Formula & Symmetry & Case & Theory & Remark & Unrelaxed cleavage energy (total for both faces) [J/m²] & Maximum traction under rigid separation (estimated at the r2SCAN peak-traction opening) [GPa] \\
\hline
Al$_{3}$Ir & P6$_{3}$/mmc, #194 & cleavage along the (0001) plane, isotypic with Na$_{3}$As, fracture between layers 1.24 Å apart, Al exposed on both fracture faces & RPBE on rescaled r2SCAN geometries & not checked against measurements & 2.73 & 20.5 \\